harmonic transition-state theory on rev-vdW-DF2 run on the reaction Ru(PhEt)(chd)* → Ru(cyclo[CH2CHCHCHCHCH])(PhEt)* + H* on Ru(10-15), PhEt: ethylbenzene, chd: 1,3-cyclohexadiene (remark: this method missed its lab check on barriers; an adsorbate's ring lies on the surface, and has nearly left its metal) finished: base-10 logarithm of the per-site reverse rate constant in s⁻¹ at 300 °C and unit coverages = 6.2
harmonic transition-state theory on r2SCAN+rVV10//rev-vdW-DF2 run on the reaction Rh(Cp)* + O* → Rh(cyclo[CCHCHCHCH])* + OH* on Rh(100) (remark: the same calculation in rev-vdW-DF2 missed its lab check on barriers; an adsorbate's ring lies on the surface, and has nearly left its metal) finished: base-10 logarithm of the per-site reverse rate constant in s⁻¹ at 300 °C and unit coverages = -2.0
harmonic transition-state theory on rev-vdW-DF2 run on formation of MoBr* and NH3* from Mo(NH3)Br* on the Mo/N-terminated (001) facet of β-phase Mo2N (remark: this method missed its lab check on barriers; the program warned about an electronic state) finished: base-10 logarithm of the per-site reverse rate constant in s⁻¹ at 300 °C and unit coverages = 7.1
harmonic transition-state theory on RPBE//rev-vdW-DF2 run on splitting of SiH2I2* into SiH2I* and I* on Si-terminated RhSi(011) in the MnP structure type, indexed with b < a < c, precovered by 12.6 Si per square nanometre, cell cross-section 1.58 nm^2 (remark: the search may have missed a lower arrangement of the layer) finished: base-10 logarithm of the per-site reverse rate constant in s⁻¹ at 300 °C and unit coverages = 1.2, log10 of the reactive sticking coefficient at 300 °C = -9.6
harmonic transition-state theory on r2SCAN+rVV10//rev-vdW-DF2 run on Si3H8* splitting into SiH3SiH2* and SiH3* on the (111) facet of C54-TiSi2, Si-terminated, with 4.4 CH3CH(CH3)O per nm² preadsorbed, cell cross-section 1.36 nm^2 (remark: the same calculation in rev-vdW-DF2 missed its lab check on clean surfaces' barriers; the surface itself rearranges; the layer rearranges into a higher form than its reference, and a lower one may exist; an adsorbed state may be short-lived; the layer has a lower arrangement that the search missed; the saddle has no imaginary mode on a rigid slab; counts from the reactant's rearranged layer; the top may be too high, as its layer is in a higher form than the reactant's; the search may have missed a lower arrangement of the layer) finished: base-10 logarithm of the per-site reverse rate constant in s⁻¹ at 300 °C and unit coverages = 3.1
harmonic transition-state theory on rev-vdW-DF2 run on the reaction Ni(PF3)4* → Ni(PF3)3* + PF3* on Al-terminated Ni2Al3(10-11) (remark: this method missed its lab check on barriers; an adsorbate has partly split; only an estimate, as no saddle converged) finished: base-10 logarithm of the per-site reverse rate constant in s⁻¹ at 300 °C and unit coverages = -14.2
harmonic transition-state theory on RPBE//rev-vdW-DF2 run on the reaction POF3* → PF2O* + F* on Pt(111) (remark: the saddle is mainly another motion than the bond's breaking) finished: base-10 logarithm of the per-site reverse rate constant in s⁻¹ at 300 °C and unit coverages = 6.6, log10 of the reactive sticking coefficient at 300 °C = -16.4
harmonic transition-state theory on rev-vdW-DF2 run on Si3H8* → SiH3SiH2SiH2* + H* step on a NiSi(111) slab with Ni/Si termination and 1.3 iPr-amd per nm² already adsorbed, 1.54 nm² cell, iPr-amd: N,N'-diisopropylacetamidinate (remark: this method missed its lab check on clean surfaces' barriers; getting through the layer probably has a higher barrier) finished: base-10 logarithm of the per-site reverse rate constant in s⁻¹ at 300 °C and unit coverages = 3.1, log₁₀ of the reaction probability per gas-surface collision at 300 °C, without blocking by the layer = -0.8
harmonic transition-state theory on rev-vdW-DF2 run on reaction MoCp2Cl2* + BH2* → MoCp2Cl* + BH2Cl* on Mo(110) (remark: this method missed its lab check on barriers; an adsorbate's ring lies on the surface, and has nearly left its metal; further bonds break past the saddle) finished: base-10 logarithm of the per-site reverse rate constant in s⁻¹ at 300 °C and unit coverages = -16.0
harmonic transition-state theory on RPBE//rev-vdW-DF2 run on surface reaction SiH2I2_ad → SiHI2_ad + H_ad on Si-terminated NbSi2(10-12) in the presence of 6.5 coadsorbed Br per nm², cell cross-section 1.53 nm^2 (remark: the surface itself rearranges; the layer rearranges into a higher form than its reference, and a lower one may exist; the barrier may be far too high, as the top wasn't joined to the reactant; no saddle, as the path falls straight to the products) finished: base-10 logarithm of the per-site reverse rate constant in s⁻¹ at 300 °C and unit coverages = 4.2, log₁₀ of the reaction probability per gas-surface collision at 300 °C, without blocking by the layer = -26.1
harmonic transition-state theory on RPBE//rev-vdW-DF2 run on splitting of adsorbed Al(CH3CH(CH2)CH3)3Cl into surface-bound Al(CH3CH(CH2)CH3)3 and one chlorine adatom on the aluminum-terminated (100) face of RuAl finished: base-10 logarithm of the per-site reverse rate constant in s⁻¹ at 300 °C and unit coverages = 8.0
harmonic transition-state theory on r2SCAN+rVV10//rev-vdW-DF2 run on SiH3Cl(ad) → SiH3(ad) + Cl(ad) on Co/Si-terminated CoSi(100) precovered with PF3 at 4.3 × 10¹⁴ cm⁻², cell cross-section 1.17 nm^2 (remark: the same calculation in rev-vdW-DF2 missed its lab check on clean surfaces' barriers; the slab's lower magnetic state isn't used) finished: base-10 logarithm of the per-site reverse rate constant in s⁻¹ at 300 °C and unit coverages = 3.5, log₁₀ of the reaction probability per gas-surface collision at 300 °C, without blocking by the layer = -0.1
harmonic transition-state theory on rev-vdW-DF2 run on reaction Cu(P(CH3)3)(Cp)* → Cu(P(CH3)3)* + (Cp)* on Al/Cu-terminated θ-CuAl2(101) (remark: this method missed its lab check on barriers; the saddle has no imaginary mode on a rigid slab) finished: base-10 logarithm of the per-site reverse rate constant in s⁻¹ at 300 °C and unit coverages = 3.7, log10 of the reactive sticking coefficient at 300 °C = 0.0
harmonic transition-state theory on r2SCAN+rVV10//rev-vdW-DF2 run on AlCl* → Al* + Cl* bond scission on Al/Rh-terminated RhAl (110) pre-covered with 8.9 O nm⁻², cell cross-section 1.01 nm^2 (remark: the same calculation in rev-vdW-DF2 missed its lab check on clean surfaces' barriers; the surface itself rearranges; the saddle has no imaginary mode on a rigid slab; the layer rearranges into a higher form than its reference, and a lower one may exist; may include a further rebuilding of the surface) finished: base-10 logarithm of the per-site reverse rate constant in s⁻¹ at 300 °C and unit coverages = 3.3
harmonic transition-state theory on r2SCAN+rVV10//rev-vdW-DF2 run on the reaction H2* → 2 H* on Si-terminated tetragonal WSi2(112) precovered with 9.6 H per nm², 1.24 nm² cell (remark: the same calculation in rev-vdW-DF2 missed its lab check on clean surfaces' barriers; the layer rearranges into a higher form than its reference, and a lower one may exist) finished: base-10 logarithm of the per-site reverse rate constant in s⁻¹ at 300 °C and unit coverages = 0.6
harmonic transition-state theory on rev-vdW-DF2 run on the reaction TaNI4* → TaNI3* + I* on N-terminated ε-TaN(10-11) (remark: this method missed its lab check on barriers) finished: base-10 logarithm of the per-site reverse rate constant in s⁻¹ at 300 °C and unit coverages = 0.0
harmonic transition-state theory on RPBE//rev-vdW-DF2 run on reaction Zn(Me-amd)(C2H5)* → Zn(Me-amd)* + C2H5* on Co(0001), Me-amd: N,N'-dimethylacetamidinate (remark: an earlier saddle may be higher; a reactant or product has no intact minimum) finished: base-10 logarithm of the per-site reverse rate constant in s⁻¹ at 300 °C and unit coverages = -2.8
harmonic transition-state theory on r2SCAN+rVV10//rev-vdW-DF2 run on *SiH3CH3 decomposition to *CH3 + *SiH3 over the Si-terminated (111) facet of NiSi2 already covered by 9.5 Cl adatoms per nm², cell cross-section 1.15 nm^2 (remark: the same calculation in rev-vdW-DF2 missed its lab check on clean surfaces' barriers; the surface itself rearranges; the layer rearranges into a higher form than its reference, and a lower one may exist; the barrier may be too high, as the path starts above the reactants' lowest state) finished: base-10 logarithm of the per-site reverse rate constant in s⁻¹ at 300 °C and unit coverages = -5.8
harmonic transition-state theory on optB88-vdW//rev-vdW-DF2 run on the reaction SiH3CH3* → SiH2CH3* + H* on Ru/Si-terminated CsCl-type RuSi(110) precovered with 7.2 Cl per nm², 0.97 nm² cell (remark: the same calculation in rev-vdW-DF2 missed its lab check on clean surfaces' barriers; the surface itself rearranges; the layer rearranges into a higher form than its reference, and a lower one may exist) finished: base-10 logarithm of the per-site reverse rate constant in s⁻¹ at 300 °C and unit coverages = 10.2, log₁₀ of the reaction probability per gas-surface collision at 300 °C, without blocking by the layer = -0.6
harmonic transition-state theory on optB88-vdW//rev-vdW-DF2 run on decomposition of chemisorbed or physisorbed SiH3F to surface-bound SiH2F and H on Co/Si-terminated CoSi2(110) (remark: the same calculation in rev-vdW-DF2 missed its lab check on barriers; it probably has a faster way to split; a reactant or product has no intact minimum) finished: base-10 logarithm of the per-site reverse rate constant in s⁻¹ at 300 °C and unit coverages = 2.8
harmonic transition-state theory on RPBE//rev-vdW-DF2 run on dissociation of adsorbed SiH4 to adsorbed SiH3 and H on Ir(211) with 1.6 preadsorbed acetylacetonate ligands per nm², 1.82 nm² cell, acac: acetylacetonate (remark: a bond is so stretched that an adsorbate may be little more than its pieces; the layer rearranges into a higher form than its reference, and a lower one may exist; an adsorbed state may be short-lived; the layer has a lower arrangement that the search missed; counts from the reactant's rearranged layer; the search may have missed a lower arrangement of the layer; the saddle is mainly another motion than the bond's breaking; further bonds break past the saddle) finished: base-10 logarithm of the per-site reverse rate constant in s⁻¹ at 300 °C and unit coverages = -19.6
harmonic transition-state theory on r2SCAN+rVV10//rev-vdW-DF2 run on Si3H8* → SiH3SiHSiH3* + H* on I-precovered, Si-terminated tetragonal MoSi2(112) (5.6 I/nm²), cell cross-section 1.24 nm^2 (remark: the same calculation in rev-vdW-DF2 missed its lab check on clean surfaces' barriers; the surface itself rearranges; the layer rearranges into a higher form than its reference, and a lower one may exist; the barrier may be far too high, as the path may not begin at the reactant's lowest pose; the search may have missed a lower arrangement of the layer) finished: base-10 logarithm of the per-site reverse rate constant in s⁻¹ at 300 °C and unit coverages = 1.3
harmonic transition-state theory on optB88-vdW//rev-vdW-DF2 run on elementary step N2* → 2 N* on Ti5Si3(0001) with mixed Si/Ti termination (remark: the same calculation in rev-vdW-DF2 missed its lab check on barriers; the program warned about an electronic state; an adsorbed atom has sunk below the surface) finished: base-10 logarithm of the per-site reverse rate constant in s⁻¹ at 300 °C and unit coverages = -47.6
harmonic transition-state theory on RPBE//rev-vdW-DF2 run on the reaction Zn(C2H5)2F* → Zn(C2H5)2* + F* on W(110) (remark: further bonds break past the saddle) finished: base-10 logarithm of the per-site reverse rate constant in s⁻¹ at 300 °C and unit coverages = 11.6
harmonic transition-state theory on rev-vdW-DF2 run on bond scission in SiH3SiH2* giving SiH3* and SiH2* on the Si-terminated (110) facet of Mo3Si bearing 14.8 Si adatoms per nm², cell cross-section 1.35 nm^2 (remark: this method missed its lab check on clean surfaces' barriers; the surface itself rearranges; an adsorbed state may be short-lived; the layer has a lower arrangement that the search missed) finished: base-10 logarithm of the per-site reverse rate constant in s⁻¹ at 300 °C and unit coverages = -0.1
harmonic transition-state theory on optB88-vdW//rev-vdW-DF2 run on reaction Hf(cyclo[CCHCHCHCH])(N(CH3)2)3* → Hf(N(CH3)2)3* + cyclo[CCHCHCHCH]* on Hf/N-terminated HfN(100) (remark: the same calculation in rev-vdW-DF2 missed its lab check on barriers; no saddle was found on the path) finished: base-10 logarithm of the per-site reverse rate constant in s⁻¹ at 300 °C and unit coverages = 13.0
harmonic transition-state theory on r2SCAN+rVV10//rev-vdW-DF2 run on the reaction Hf(cyclo[C(CH2)CHCHCHCH])(MeCp)* → Hf(MeCp)* + cyclo[C(CH2)CHCHCHCH]* on Si-terminated HfSi(210) (axes b < c < a) (remark: the same calculation in rev-vdW-DF2 missed its lab check on barriers) finished: base-10 logarithm of the per-site reverse rate constant in s⁻¹ at 300 °C and unit coverages = 8.2
harmonic transition-state theory on rev-vdW-DF2 run on SiH4* → SiH3* + H* step on Si-terminated TaSi2(10-12) at a N(CH3)2 precoverage of 3.9 nm⁻², cell cross-section 1.53 nm^2 (remark: this method missed its lab check on clean surfaces' barriers; the surface itself rearranges; the layer rearranges into a higher form than its reference, and a lower one may exist) finished: base-10 logarithm of the per-site reverse rate constant in s⁻¹ at 300 °C and unit coverages = 7.6
harmonic transition-state theory on RPBE//rev-vdW-DF2 run on the reaction Ti(NH2)CpCl3* → TiCpCl3* + NH2* on N/Ti-terminated TiN(100) (remark: an adsorbed state has a lower form, perhaps behind a barrier) finished: base-10 logarithm of the per-site reverse rate constant in s⁻¹ at 300 °C and unit coverages = 5.6
harmonic transition-state theory on r2SCAN+rVV10//rev-vdW-DF2 run on AlH(CH3)2* ⟶ AlH(CH3)* + CH3* on Al/Ir-terminated IrAl(110) with a prior CH3 areal density of 7.8 per nm², cell cross-section 1.02 nm^2 (remark: the same calculation in rev-vdW-DF2 missed its lab check on clean surfaces' barriers; the surface itself rearranges; the layer rearranges into a higher form than its reference, and a lower one may exist; the saddle has no imaginary mode on a rigid slab) finished: base-10 logarithm of the per-site reverse rate constant in s⁻¹ at 300 °C and unit coverages = -3.2
harmonic transition-state theory on r2SCAN+rVV10//rev-vdW-DF2 run on the reaction Si2H6* + I* → SiH3SiH2* + HI* on Si-terminated Mo5Si3(110) (remark: the same calculation in rev-vdW-DF2 missed its lab check on barriers; the path's real top is probably higher; only an estimate, as no saddle converged; a reactant or product has no intact minimum) finished: base-10 logarithm of the per-site reverse rate constant in s⁻¹ at 300 °C and unit coverages = 11.5